We ran ωB97X-D3(BJ) on gaseous SbMe2(NEtMe) (name: (ethylmethylamido)dimethylantimony) and found that its distance from the Sb centre to the nearest ligand C atom is 2.135 Å, its max. central atom-ligand distance d(Sb-C) is 2.145 Å, its distance between the antimony and nitrogen atoms is 2.025 Å, its bond angle ∠(C–Sb–C) is 94 degrees, its smallest angle subtended at antimony by its carbon and nitrogen neighbours is 96 degrees and its maximum C-Sb-N angle is 100 degrees.